Au8 Cu2 Mn1 (space group C2/m), ε_biax = -0.75% in the (100) plane by HSEsol => calculated E_gap 0.00 eV
W2MoSe4Te2 (space group P3m1) by HSE06+D3(BJ) => calculated E_gap 1.19 eV
ordered In0.25Al0.75P0.5Sb0.5 (space group Cmm2) by WC => calculated E_gap 0.47 eV
Ag2 Cu3 Ru1 (space group P3m1), ε_biax = +2.4% in the (0001) plane by r2SCAN => calculated E_gap 0.00 eV
Ag1 Li2 Sc1 (space group Fm-3m), same cell size and shape as ScAgZn2 by LDA => calculated E_gap 0.00 eV
ScPt5Sb (space group P4/mmm) by rMS-RPBEl => calculated E_gap 0.00 eV
N3 Sc1 W1 (space group R3c) by PBEsol => calculated E_gap 1.39 eV
ordered SnTe0.125S0.875 (space group Cm) by HSE06 => calculated E_gap 1.00 eV
Ag1 In1 S1 Te1 (space group I2_12_12_1), -2% uniaxial deformation along [100] by HSE06@PBE => calculated E_gap 1.02 eV
HfSnPtSe6 (space group P3m1) by evGW0@r2SCAN => calculated E_gap 0.71 eV
ordered Hf0.625Zr0.375N (space group P2/m), ε_biax = -1.5% in the (001) plane by r2SCAN => calculated E_gap 0.00 eV
Ge2TeSe6 (space group C2/m), +1.6% biaxial strain in the (010) plane by rev-vdW-DF2 => calculated E_gap 0.00 eV
Fe1 Ni9 Zn2 (space group P4/mmm), -3% biaxial strain parallel to (001), zero out-of-plane strain by PBEsol => calculated E_gap 0.00 eV
CoCu3Sn4 (space group P4/mmm) by r2SCAN => calculated E_gap 0.00 eV
Cu2 In2 O2 S1 Se1 (space group P4mm), same cell size and shape as Cu2Bi2O2SSe by rev-vdW-DF2 => calculated E_gap 0.00 eV
MgFePd6 (space group P4/mmm), -1% biaxial strain in the (001) plane by PBEsol => calculated E_gap 0.00 eV